Calculations on SSn (No. 129) with DFT-LDA (remark: without LO-TO splitting) yield a highest zone-center phonon frequency of 199 cm⁻¹. Calculations on Ruddlesden-Popper Ba₂O₄Zr (+3% [110] uniaxial strain, lateral dimensions fixed) with RPBE yield a calculated band gap of 2.98 eV. Calculations on O₂Si (No. 180) (biaxially strained by +1.5% in the (112̄0) plane) with DFT (PBE) yield a mean in-plane stress, positive in tension of 3.032 GPa. Calculations on CrN₂Nb (No. 123) (+1.6% [001] uniaxial strain, lateral dimensions fixed) with DFT (PBE) yield a density of states within about 0.2 eV of the Fermi level of 0.463 states/eV per atom, a mean Fermi velocity of 5.914 10⁵ m/s, a spin polarisation near the Fermi level of 1.89 % and a largest spin moment on one atom of 2.339 μB. Calculations on MoO₄W (No. 14) with PET-MAD-S 1.6 (machine-learned potential) (remark: without LO-TO splitting) yield a highest zone-center phonon frequency of 739 cm⁻¹. Calculations on ScGe2SbTe5 (P3m1) with rev-vdW-DF2 yield a volume of 29.1 Å³ per atom. With HSE06 hybrid DFT, we obtain for Pd₂Sn₂TiZr (No. 115) a calculated smallest direct gap of 0.767 eV. Calculations on an isolated sheet of AsClMgZn (+0.5% equibiaxial in-plane strain) with PBEsol+D3(BJ) (remark: doubtful) yield an electron affinity of 4.32 eV.